formula  symmetry  functional  450 nm reflectance [%]  550 nm reflectance [%]  633 nm reflectance [%]  650 nm reflectance [%]
La3Rh9B2As  P-3m1  r2SCAN  49  51  53  54
intermetallic VZnAl2  P4/mmm  r2SCAN  47  48  53  52
intermetallic La2IrGa3  Fmmm  r2SCAN  45  40  50  52
MgCo4Si6  I-42m  r2SCAN  44  42  42  42